formula; space group; case; theory; remark; result
TiNi2Cu; No. 59; with the a axis shorter than b; RPBE + Boltzmann transport; the same calculation in r2SCAN missed its lab check; "ρ_a(373 K), phonon-limited 14.9 μΩ-cm; phonon-limited electrical resistivity along b at 373 K 17.5 μΩ-cm; ρ_c(373 K), phonon-limited 38.4 μΩ-cm; orientationally averaged phonon-limited resistivity at 373 K 20.0 μΩ-cm"
alpha-quartz silicon(IV) oxide; -; V(O)-V(O), charge +1, spin 1/2, about C1 symmetry, nucleus: O with 2 Si at 1.61 to 1.62 Å, 3.41 Å from the atom with the most spin; HSE06; this charge is never the stable one; "¹⁷O A-tensor eigenvalue of smallest magnitude -10.2 MHz; principal component of A(¹⁷O) with the second-largest magnitude -10.5 MHz; largest-magnitude principal value of the ¹⁷O hyperfine tensor -14.8 MHz; core correction A_1c to the ¹⁷O Fermi-contact hyperfine coupling 0.72 MHz"
e + BOF → F + BO+ + 2e (dissociative ionization, gas phase); -; -; B2GP-PLYP-D3(BJ)//ωB97X-D3(BJ); not checked against measurements; thermochemical onset at 0 K 19.91 eV
Co_2/Si(100)-p(2×2), clean, asymmetric dimers; -; lowest form found, unreacted with the surface; HSE06+D3(BJ)//r2SCAN+rVV10; "the same calculation in r2SCAN+rVV10 missed its lab check; an atom lies within the surface; the program warned about an electronic state"; "E_b = [n E_adatom/slab − E_cluster/slab − (n − 1) E_slab]/n 0.71 eV; dissociation energy for loss of one atom as an isolated adatom 1.43 eV; energy released per atom on forming the adsorbed cluster from free gas-phase atoms (positive if exothermic) 2.78 eV"
bond scission of adsorbed SiH3I that gives SiH2I* and H* on molybdenum (111); -; -; optB88-vdW//rev-vdW-DF2; "the same calculation in rev-vdW-DF2 missed its lab check; it probably has a faster way to split; only an estimate, as no saddle converged; a reactant or product has no intact minimum"; apparent activation energy relative to the gas-phase reactant -2.16 eV
lone Nb atom on a substrate-free pristine 1H-WS2 single layer; -; where it lands, in a periodic sheet of 81 atoms; r2SCAN+rVV10; -; "HOMO level, with the atom-side vacuum level as zero -4.26 eV; LUMO energy relative to the vacuum level on the atom's side -3.57 eV"
amorphous In-Ga-Zn-O (In:Ga:Zn = 3:1:1); -; "O atom (bonded to 1 In, 1 Ga and 1 Zn; 2.22 Å from the defect) at interstitial H (charge +1; as a hydroxyl; nearest metals Zn at 2.5 Å, In at 2.7 Å, Zn at 2.7 Å, In at 2.8 Å and Zn at 2.8 Å)"; HSE06 on r2SCAN geometries; "such values missed their lab check; a learned potential made the glass"; oxygen-17 quadrupolar coupling C_Q 4.90 MHz
Si28B6P4O75 model of BPSG with three B and two P for every 14 Si; -; reaction Si-O + H2 → Si-H + H-O of one molecule with one Si-O bond, at one 1.61 Å bond picked as typical, with the attacked Si bonded to 4 O, and the leaving O to 2 Si at an angle of 137° to the bond; r2SCAN on r2SCAN+rVV10 geometries; "the same calculation in r2SCAN+rVV10 missed its lab check on reaction energies; the glass is a bond-switching model"; reaction energy ΔE referenced to the isolated molecule and the bare glass, negative if favorable 1.50 eV
loss of a C atom from CHC* to give CH* + C* on an Al-terminated θ-CuAl2(001) slab; -; -; optB88-vdW//rev-vdW-DF2; "not checked against measurements; the surface itself rearranges"; reaction energy with each species adsorbed separately -0.64 eV
outward hopping of atomic H at the W(110) facet; -; 1.8 H atoms/nm², from its most stable site up to 2.15 Å deep to that on the surface, no tunneling; rev-vdW-DF2 + harmonic transition-state theory; -; "decadic logarithm of the 200 °C rate coefficient in s⁻¹ 12.9; decadic logarithm of the 300 °C rate coefficient in s⁻¹ 13.0; decadic logarithm of the 400 °C rate coefficient in s⁻¹ 13.1"
reaction N2* → 2 N* on C54-TiSi2(131); -; -; non-spin-polarized r2SCAN+rVV10//rev-vdW-DF2; "the same calculation in rev-vdW-DF2 missed its lab check; these minima needn't be the lowest"; "forward barrier height from the neighboring reactant-side minimum to the saddle point 0.473 eV; reverse reaction barrier, E_b,rev, from the minimum reached by downhill relaxation from the TS to the product side 1.741 eV"
silicon-doped wurtzite Al0.67Sc0.33N (12.5% of the cation sites) with 4.17% compensating cation vacancies; -; stress-free, one quasi-random Al24Sc16Si6N48 cell; r2SCAN; -; "κ_⊥ (static, perpendicular to c, fixed strain) 9.87; κ_33 (static, fixed strain) 12.81"
oxygen vacancy in amorphous In–Ga–O (In:Ga = 3:1); -; mean over 3 sites with 3 In around the O site; HSE06; "a learned potential made the glass; probably too shallow; leaves out levels buried in the valence band; some of its traps are shallow in r2SCAN, and may ionise in a larger cell"; filled Kohn-Sham defect level relative to the conduction band minimum, charge 0 -1.05 eV
the gas-phase reaction Ga(NEtMe)3 + H2O → Ga(NEtMe)2(OH) + HNEtMe; -; -; r2SCAN-D4//PBE0-D3(BJ); "not checked against measurements; the saddle lies below the separated products; the reactants first form a complex; the barrier from the reactants' complex may be much higher"; one-step activation enthalpy at 298 K relative to the separated reactants -39.3 kJ/mol
ZnTe; F-43m; Te vacancy at the coherent twin boundary on (111), a rotation twin, charge 0; HSE06 on r2SCAN geometries; not checked against measurements; "ΔE_seg (site adjacent to the fault plane, nearest position, negative = segregation favored) -0.003 eV; minimum segregation energy among sites near the fault, negative if attractive 0.001 eV"
beta-Ga2O3; C2/m; Ca on Ga's site, octahedral Ga site, charge -1, no free-carrier scattering, 1e20 defects/cm³; r2SCAN + T-matrix and Boltzmann transport; "this method missed its lab check on dopants that give free carriers; the defect's scattering is probably a little low"; "average defect scattering rate of 1.5 THz phonons from the force-constant difference alone 1.5 ns⁻¹; average defect scattering rate of 2 THz phonons from the force-constant difference alone 6.7 ns⁻¹; average defect scattering rate of 3 THz phonons from the force-constant difference alone 67 ns⁻¹; average defect scattering rate of 4 THz phonons from the force-constant difference alone 59 ns⁻¹; average defect scattering rate of 6 THz phonons from the force-constant difference alone 48 ns⁻¹"
Mg–Nb pair (neutral atoms, isolated); -; lowest electronic state found, head-on collision, by centre-of-mass energy; scalar-relativistic Hartree-Fock; not checked against measurements; "apsis of the collision at 1000 eV 0.500 Å; apsis of the collision at 3000 eV 0.3279 Å"
amorphous InGaZnO4; -; "O atom (neighbours Ga at 1.87 Å (which has 4 O), Ga at 1.92 Å (3 O), In at 2.32 Å (6 O); 2.63 Å from the defect) at interstitial H (charge -1; as H on metal; nearest metals Ga at 1.6 Å, Zn at 2.0 Å, Ga at 2.8 Å, In at 3.0 Å and Ga at 3.3 Å)"; HSE06 ΔSCF on r2SCAN geometries; "not checked against measurements; a learned potential made the glass; usually not the lowest form at this charge; includes a lasting rearrangement of the glass; without the cell's charged background, about 0.2 eV higher per unit of positive charge"; O 1s core-level shift (CLS) from the mean O binding energy in the pristine film 0.70 eV
Ru(0001) slab with H adatoms in threefold fcc sites at full monolayer coverage; -; "surface Ru atom (bonded to 2 H and 9 Ru, and to C of the adsorbate; 0.1 Å above the adsorbate-free surface's top heavy atom) beside reacted 3-hexyne (turned into C6H11 (with H from the slab, on H and Ru)), coverage 0.99 per nm²"; RPBE ΔSCF on r2SCAN+rVV10 geometries; "its lab check passed, but had no case like this; other products may be lower"; "Ru 3d5/2 binding energy (referenced to the Fermi level, calibrated to one measured line) 279.85 eV; Ru 3d5/2 binding energy shift relative to the substrate peak -0.14 eV"
dicobalt hexacarbonyl tert-butylacetylene adsorbed on bare Ge(100), with buckled dimers (p(2×2)); -; coverage 0.78 per nm², intact; rev-vdW-DF2//r2SCAN+rVV10; "the same calculation in r2SCAN+rVV10 missed its lab check; partly dissociated, with a bond stretched by over 18%"; adsorption energy, defined as E(adsorbate/surface) − E(surface) − E(free adsorbate) -1.32 eV
reaction Ir(C2H4)2(acac)(g) + 23/2 N2O(g) → Ir(s) + 2 C2H4(g) + 5 CO2(g) + 23/2 N2(g) + 7/2 H2O(g); -; acac: acetylacetonate; CCSD(T) with measured sublimation enthalpies; -; Δ_rH(298 K) -35.70 eV
LiNbO3; R3c; LiNbO3-type structure, in compression along [10-10], other stresses relaxed; r2SCAN; -; "dilatation ΔV/V_0 at an applied compressive strain of 12% -6.5 %; dilatation ΔV/V_0 at an applied compressive strain of 14% -7.7 %; dilatation ΔV/V_0 at an applied compressive strain of 16% -8.9 %"
amorphous In-Ga-Zn oxide (In:Ga:Zn = 4:2:3); -; "O atom (bonded to 2 In and 2 Zn; 3.38 Å from the defect) at interstitial H (charge -1; as H on metal; nearest metals In at 1.8 Å, In at 2.1 Å, Zn at 2.5 Å, Ga at 2.5 Å and Zn at 3.2 Å)"; r2SCAN; "not checked against measurements; a learned potential made the glass; usually not the lowest form at this charge; without the cell's charged background, about 0.2 eV higher per unit of positive charge; with the core hole its sign may differ"; "initial-state O 1s core-level binding energy shift relative to the O average in the defect-free film 0.12 eV; initial-state chemical shift of the O 1s XPS binding energy from the same atom's defect-free value -0.05 eV"
the gas-phase dissociative electron attachment e⁻ + TaOF3 → TaOF2 + F⁻; -; -; r2SCAN-D4//ωB97X-D3(BJ); not checked against measurements; thermochemical onset at 0 K 3.30 eV